We ran HSE06 on r2SCAN geometries on a Zn atom (neighbours O at 1.88, 1.90 and 2.08 Å; H at 1.76 Å; nearest metal Zn at 2.69 Å; 1.76 Å from the defect) at an O vacancy holding two H (charge +1; as two H on metals; the missing O was bonded to 4 Zn; nearest metals Zn at 1.8 Å, Zn at 2.1 Å, Zn at 2.5 Å, Zn at 2.8 Å and Ga at 3.4 Å) in amorphous In-Ga-Zn oxide (In:Ga:Zn = 1:3:6) (remark: a learned potential made the glass; the structure isn't a minimum in HSE06; the isotropic part lacks core polarization; this form is never the stable one in HSE06) and found that its isotropic value of the ⁶⁷Zn hyperfine A tensor is -30.4 MHz, its ⁶⁷Zn hyperfine tensor eigenvalue closest to zero is -21.5 MHz, its zinc-67 principal hyperfine parameter A of intermediate magnitude is -31.1 MHz and its ⁶⁷Zn hyperfine principal value (largest in magnitude) is -38.7 MHz.
We ran PBEsol + Boltzmann transport with a constant mean free path on hcp Zr (r2SCAN lattice parameters and atomic positions) (remark: the same calculation in r2SCAN missed its lab check) and found that its effective carrier density derived from the magnitude of the averaged Hall coefficient at 295 K is 3.30 ×10²² cm⁻³ and its ratio of Hall mobility to mean free path (in nm) at 295 K is 1.40 cm²/(V s).
When Ga on Si's site next to a vacancy of Si in diamond cubic Si (space group Fd-3m) (charge 0, spin 1/2, about Cs symmetry, nucleus: Ga with 3 Si at 2.37 to 2.38 Å, part of the defect, 4.06 Å from the atom with the most spin) is calculated with DD-PBE0 on HSE06 geometries (remark: rough, as it's sensitive to the k-mesh; the isotropic part lacks core polarization), the ⁶⁹Ga isotropic hyperfine coupling is -5.63 MHz and the ⁶⁹Ga anisotropic hyperfine parameter b (A∥ = a + 2b) is 3.56 MHz.
We ran r2SCAN on Li substituting for Ga in GaN (net magnetization 2 μB (q = 0), 1 μB (q = -1)) (remark: this method missed its lab check) and found that its transition level ε(0/1-) measured from the VBM is 0.27 eV and its transition level ε(0/1-) measured down from the CBM is 2.10 eV. Experimentally, GaN (wurtzite, P63mc) has a defect level above the valence band of 0.75 eV (for Li, acceptor, Ga site).
When the isolated neutral O–Cd diatomic system (state: lowest found, energy reference: free atoms) is calculated with scalar-relativistic CCSD(T) (remark: not checked against measurements), the interaction energy at a separation of 1.8 Å is -0.711 eV and the interaction energy at a separation of 2 Å is -0.801 eV.
When an ordered monolayer of the phosphonic acid C12H27O3P (R-PO(OH)2 → RPO3H* + ½ H2, R = dodecyl) on (110) face of bare tantalum (packing density 4.35 molecules/nm², 1 per supercell) is calculated with rev-vdW-DF2, the number of gauche dihedrals in the tail chains is 0 per cell, the mean number of adsorbate–substrate bonds is 2 per molecule and the mean molecule–substrate oxygen–tantalum bond distance is 2.13 angstrom.
When phenylphosphonic acid adsorbed on bare tungsten(110) (1.13 nm² of surface per supercell) is calculated with r2SCAN+rVV10, the molecular adsorption energy (negative if bound) is -4.45 eV.
When a free-standing (001) slab of monoclinic (P21/c) Hf0.5Zr0.5O2 with 6 cation layers (Hf/Zr/Hf/Zr plane sequence, 2 O replaced per side per 27 Å² cell, with 2 F for every O removed) is calculated with one-shot HSE06 on r2SCAN+rVV10 orbitals and geometries (remark: this method missed its lab check; the k-mesh can miss a band edge), the IP (bulk VBM, average of both sides) is 10.16 eV.
When a Zn atom (bonded to 4 O; 3.44 Å from the defect) at interstitial H (charge +1; as a hydroxyl; nearest metals Zn at 2.5 Å, Zn at 2.7 Å, Zn at 2.8 Å, Ga at 2.8 Å and Ga at 3.1 Å) in amorphous Ga-Zn oxide (Ga:Zn = 1:2) is calculated with r2SCAN (remark: not checked against measurements; a learned potential made the glass; includes a lasting rearrangement of the glass; without the cell's charged background, about 0.2 eV higher per unit of positive charge; with the core hole its sign may differ), the Zn 1s binding energy shift in the initial-state approximation, relative to the Zn mean in the pristine film is 0.39 eV and the initial-state zinc 1s core-electron binding energy minus that of the same atom without the defect is 0.06 eV.
When the gas-phase dissociative ionization e⁻ + MoO2(OMe) → MoO2⁺ + OCH3 + 2 e⁻ is calculated with ωB97M-V//ωB97X-D3(BJ) (remark: not checked against measurements), the thermochemical threshold Eth(0 K) is 13.00 eV.
When the gas-phase dissociative electron attachment e⁻ + SnH3(OSiMe3) → SnH2(OSiMe3) + H⁻ is calculated with ωB97M-V//ωB97X-D3(BJ) (remark: not checked against measurements), the thermochemical threshold Eth(0 K) is 2.38 eV.
When an O atom (bonded to 1 In, 1 Ga and 2 Zn at 1.89 to 2.21 Å) in low-density amorphous structure of InGaZnO4 at 5.24 grams per cubic centimetre (quenched structure 7, no defects) is calculated with r2SCAN (remark: such values missed their lab check; a learned potential made the glass), the C_Q (e²qQ/h) of ¹⁷O is 1.67 MHz and the ηQ is 0.73.